{"compound": "BLiO₄Zn₂", "space_group": "Pmn2₁", "method": "r2SCAN, averaged at 300 K", "mean hole mass [mₑ]": 2.37}
{"compound": "MgN₆Ti₅", "space_group": "C2/m", "method": "DFT (r2SCAN)", "energy of formation [eV/atom]": -1.83}
{"compound": "Al₈MoOs₃Pa₂", "space_group": "Cmcm", "method": "DFT (r2SCAN)", "calculated band gap [eV]": 0.00}
{"compound": "K3Nb(O2)4", "space_group": "I-42m", "method": "DFT (r2SCAN)", "largest longitudinal piezoelectric stress coefficient [C/m²]": 0.38, "largest transverse coefficient e31,f of a clamped film [C/m²]": 0.88, "hydrostatic piezoelectric coefficient [pC/N]": 0.0}